Simulation summary

formula & symmetry & system & functional & electronic density of states near the Fermi level (within about 0.2 eV) [states/eV per atom] & mean magnitude of the group velocity on the Fermi surface [10⁵ m/s] & spin polarization ratio near the Fermi energy [%] & maximum local spin moment [μB] & magnetocrystalline anisotropy energy E$_{MCA}$ (positive favors an easy axis) [meV per atom] & magnetocrystalline anisotropy constant K (K > 0 for an easy axis) [MJ/m³] \\
\hline
CoV & Pm-3m, #221 & uniaxially strained by +3% along [111] & PBEsol & 1.077 & 2.568 & 66.90 & 1.194 & 0.003 & 0.043 \\